Computed values

Compound & System & Method & Remark & Result \\
\hline
a-HfO$_{2}$ functionalized with OH at 6.7 groups/nm² & Cl atom (bonded to In; accepting an H bond from O; one of 2 alike) of intact adsorbed InCl3, coverage 0.84 per nm² & r²SCAN ΔSCF on r²SCAN+rVV10 geometries & its lab check passed, but had no case like this; one small patch, and a learned potential made the glass & E$_{B}$(Cl 2p3/2) (adsorbate-free surface E$_{vac}$ = 0, calibrated to one experimental line) 203.18 eV \\
Ir(111)-(2×2)-O (θ = 1/4, fcc sites) & Cl atom (bonded to Nb; Cl-Nb 2.34 Å) of intact adsorbed NbCl5, coverage 0.98 per nm² & r²SCAN ΔSCF on r²SCAN+rVV10 geometries & its lab check passed, but had no case like this; partly dissociated, with a bond stretched by over 18%; at best metastable, as a reacted form is lower; a bond of the surface opens & Cl 2p3/2 binding energy (referenced to the Fermi level, calibrated to one measured line) 197.27 eV \\
bare GaN (10$\bar{1}$0) substrate & Cl atom (bonded to Ga of the surface) of reacted AlCl3 (split into AlCl2 (on Ga and N) and Cl (on Ga)), coverage 1.01 per nm² & HSE06 ΔSCF on r²SCAN+rVV10 geometries & its lab check passed, but had no case like this; other products may be lower & E$_{B}$(Cl 2p3/2) (adsorbate-free surface E$_{vac}$ = 0, calibrated to one experimental line) 202.98 eV \\
clean Au(111) & Cl atom (bonded to 3 Au of the surface) of the adsorbed product of the step SiH2Cl2 → SiH2Cl* + Cl*, coverage 0.86 per nm² & r²SCAN ΔSCF on r²SCAN+rVV10 geometries & its lab check passed, but had no case like this; the real surface's full reconstruction is left out; the product may have lower forms & Cl 2p3/2 binding energy (referenced to the Fermi level, calibrated to one measured line) 197.40 eV \\
bare Pt(111) & Cl atom (bonded to 3 Pt of the surface) of the adsorbed product of the step TaCl5 → TaCl4* + Cl*, coverage 0.94 per nm² & RPBE ΔSCF on r²SCAN+rVV10 geometries & its lab check passed, but had no case like this; the program warned about the relaxation's electronic state; the product may have lower forms & Cl 2p3/2 binding energy (referenced to the Fermi level, calibrated to one measured line) 198.48 eV \\
clean NiSi(010) (Pnma setting, b the shortest axis) & Cl atom (bonded to Si and Ni of the surface) of reacted NbCl5 (split into Cl3Nb (on Ni and Si), Cl (on Si) and Cl (on Ni and Si)), coverage 0.89 per nm² & RPBE ΔSCF on r²SCAN+rVV10 geometries & its lab check passed, but had no case like this; the thin slab distorts; the surface is metastable, as it has a lower form; other products may be lower & Cl 2p3/2 binding energy (referenced to the Fermi level, calibrated to one measured line) 198.28 eV \\
H–Si(100)(2×1) with one Si–H bond per dimer atom & Cl atom (bonded to Mo, and to Si of the surface) of intact adsorbed MoOCl4, coverage 0.85 per nm² & r²SCAN ΔSCF on r²SCAN+rVV10 geometries & its lab check passed, but had no case like this; partly dissociated, with a bond stretched by over 18%; at best metastable, as a reacted form is lower; a bond of the surface opens & E$_{B}$(Cl 2p3/2) (adsorbate-free surface E$_{vac}$ = 0, calibrated to one experimental line) 204.24 eV \\
clean (101) face of TiO$_{2}$ in the anatase structure & Cl atom (bonded to Ta, and to Ti of the surface; one of 2 alike) of intact adsorbed TaCl5, coverage 0.86 per nm² & r²SCAN ΔSCF on r²SCAN+rVV10 geometries & its lab check passed, but had no case like this & E$_{B}$(Cl 2p3/2) (adsorbate-free surface E$_{vac}$ = 0, calibrated to one experimental line) 203.98 eV \\
unfunctionalized (0001) face of hexagonal La$_{2}$O$_{3}$ & Cl atom (in Cl4Si2; bonded to Si; one of 2 alike) of reacted Si2Cl6 (split into Cl4Si2 (on La and O) and 2 × Cl (on La)), coverage 0.83 per nm² & PBEsol ΔSCF on r²SCAN+rVV10 geometries & its lab check passed, but had no case like this; other products may be lower; a little less sure, as it converged slowly & E$_{B}$(Cl 2p3/2) (adsorbate-free surface E$_{vac}$ = 0, calibrated to one experimental line) 204.16 eV \\
α-cristobalite SiO$_{2}$(101) with 4.9 Si-H groups per nm² & Cl atom (bonded to Al; one of 3 alike) of intact adsorbed AlCl3, coverage 0.61 per nm² & r²SCAN ΔSCF on r²SCAN+rVV10 geometries & its lab check passed, but had no case like this & E$_{B}$(Cl 2p3/2) (adsorbate-free surface E$_{vac}$ = 0, calibrated to one experimental line) 204.41 eV \\
hydroxylated w-ZnO(0001) with a bridging OH coverage of 5.6 nm⁻² & Cl atom (bonded to Al, and to Zn of the surface; Cl-Al 2.46 Å, Cl-surface Zn 2.63 Å) of intact adsorbed AlCl3, coverage 0.92 per nm² & r²SCAN ΔSCF on r²SCAN+rVV10 geometries & its lab check passed, but had no case like this; the slab has an unscreened polarization field; partly dissociated, with a bond stretched by over 18%; the slab's own field lowers the top's lines by roughly 0.2 eV against the substrate's; at best metastable, as a reacted form is lower; a bond of the surface opens & E$_{B}$(Cl 2p3/2) (adsorbate-free surface E$_{vac}$ = 0, calibrated to one experimental line) 201.35 eV \\
hydroxylated α-Al$_{2}$O$_{3}$(0001) slab carrying 15.3 bridging OH groups per square nanometer of surface & Cl atom (in Cl5Ga2; bonded to Ga; accepting an H bond from O; Cl-Ga 2.18 Å; one of 2 alike) of the adsorbed product of the step O-H* + Ga2Cl6 → O-Ga2Cl5* + HCl, coverage 0.73 per nm² & HSE06 ΔSCF on r²SCAN+rVV10 geometries & its lab check passed, but had no case like this; the product may have lower forms & E$_{B}$(Cl 2p3/2) (adsorbate-free surface E$_{vac}$ = 0, calibrated to one experimental line) 202.84 eV \\
hydroxylated monoclinic ZrO2(-111), with 4.5 bridging OH per nm² & Cl atom (bonded to Cl, and to Zr of the surface; accepting an H bond from O) of intact adsorbed Cl2, coverage 0.75 per nm² & r²SCAN ΔSCF on r²SCAN+rVV10 geometries & its lab check passed, but had no case like this; at best metastable, as a reacted form is lower; a bond of the surface opens; less sure, as electrons probably drifted into a level that the hole pulls down & E$_{B}$(Cl 2p3/2) (adsorbate-free surface E$_{vac}$ = 0, calibrated to one experimental line) 203.39 eV \\
SiO$_{2}$ film on Si$_{3}$N$_{4}$ & added Cl atom (bonded to 2 Si at 2.13 to 2.19 Å with an angle of 102°; 1.9 Å into the amorphous SiO2 from the interface) at an N vacancy with added Cl (charge 0; 1.9 Å into the amorphous SiO2 from the interface) in a stack & r²SCAN ΔSCF on HSE06 geometries & atoms' shifts narrowly missed their lab check; one small model of the interface; atoms move off their sites & Cl 2p3/2 core level to amorphous Si$_{3}$N$_{4}$ VBM energy separation (calibrated to one measured peak) 200.65 eV \\
bare In$_{0.5}$Ga$_{0.5}$As (110) substrate & Cl atom (in ClH2Si; bonded to Si) of reacted SiH2Cl2 (split into ClH2Si (on As) and Cl (on Ga)), coverage 0.69 per nm² & HSE06 ΔSCF on r²SCAN+rVV10 geometries & its lab check passed, but had no case like this; the alloy is an ordered stand-in; other products may be lower & E$_{B}$(Cl 2p3/2) (adsorbate-free surface E$_{vac}$ = 0, calibrated to one experimental line) 204.83 eV \\
clean β-Ga$_{2}$O$_{3}$(010) surface & Cl atom (in Cl3Hf; bonded to Hf) of reacted HfCl4 (split into Cl3Hf (on Ga and O) and Cl (on Ga)), coverage 0.73 per nm² & PBEsol ΔSCF on r²SCAN+rVV10 geometries & its lab check passed, but had no case like this; the surface is metastable, as it has a lower form; other products may be lower & E$_{B}$(Cl 2p3/2) (adsorbate-free surface E$_{vac}$ = 0, calibrated to one experimental line) 203.79 eV \\